* MnFe2Si in Fm-3m: hybrid DFT (HSE06) (remark: doubtful: the cells may be in different spin or electronic states, so their differences needn't come from the stated change; without LO-TO splitting) maximum zone-center phonon frequency (no LO-TO splitting) 519 cm⁻¹
* orthorhombic CdZn3Se3Te in Pmm2, +2.4% uniaxial strain along [010], other dimensions held: Stillinger-Weber (force field) (remark: without LO-TO splitting) maximum zone-center phonon frequency (no LO-TO splitting) 310 cm⁻¹
* tetragonal FeRh2In in P4/mmm, at 9 GPa: hybrid DFT (HSE06) (remark: without LO-TO splitting) maximum zone-center phonon frequency (no LO-TO splitting) 277 cm⁻¹
* hexagonal CoGeN2 in P63/mmc: DFT (PBEsol) (remark: without LO-TO splitting) maximum zone-center phonon frequency (no LO-TO splitting) 707 cm⁻¹
* tetragonal BaMgBiF in P4/nmm, -1% biaxial strain in the (001) plane: DFT (PBEsol) (remark: without LO-TO splitting) maximum zone-center phonon frequency (no LO-TO splitting) 271 cm⁻¹
* kesterite-type Li2CuPS4: DFT (r2SCAN) (remark: without LO-TO splitting) maximum zone-center phonon frequency (no LO-TO splitting) 511 cm⁻¹
* Ca2YAuO6 in Fm-3m: optPBE-vdW (remark: without LO-TO splitting) maximum zone-center phonon frequency (no LO-TO splitting) 788 cm⁻¹
* AgCuF6 in P312: DFT (PBEsol) (remark: without LO-TO splitting) maximum zone-center phonon frequency (no LO-TO splitting) 501 cm⁻¹
* monoclinic Rb2BaCd2O4 in C2/m: hybrid DFT (HSE06) (remark: without LO-TO splitting) maximum zone-center phonon frequency (no LO-TO splitting) 480 cm⁻¹
* monoclinic Co2Fe3 in C2/m, +2.4% biaxial strain in the (001) plane, other dimensions held: DFT (PBEsol) (remark: without LO-TO splitting) maximum zone-center phonon frequency (no LO-TO splitting) 272 cm⁻¹
* orthorhombic CdBe2S2Se in Imm2: DFT (r2SCAN) (remark: without LO-TO splitting) maximum zone-center phonon frequency (no LO-TO splitting) 559 cm⁻¹
* tetragonal perovskite BaPbO3, +1% biaxial strain in the (100) plane: MACE-MPA-0 (machine-learned potential) (remark: without LO-TO splitting) maximum zone-center phonon frequency (no LO-TO splitting) 589 cm⁻¹
* Nb2CSb MAX phase: DFT (PBEsol) (remark: without LO-TO splitting) maximum zone-center phonon frequency (no LO-TO splitting) 617 cm⁻¹
* orthorhombic PbGeSi6 in Amm2: GFN1-xTB (tight binding) (remark: without LO-TO splitting) maximum zone-center phonon frequency (no LO-TO splitting) 451 cm⁻¹
* ZrPd2Sn in Fm-3m: DFT (r2SCAN) (remark: without LO-TO splitting) maximum zone-center phonon frequency (no LO-TO splitting) 162 cm⁻¹
* Ti2MoAl5 in Pmmm: MACE-MPA-0 (machine-learned potential) (remark: without LO-TO splitting) maximum zone-center phonon frequency (no LO-TO splitting) 331 cm⁻¹